Simulation summary

With PBEsol+D3(BJ), we obtain for CuPt-type GaAs0.5Sb0.5 a near-Fermi-level density of states (DOS, window half-width ≈ 0.2 eV) of 0.029 states/eV per atom.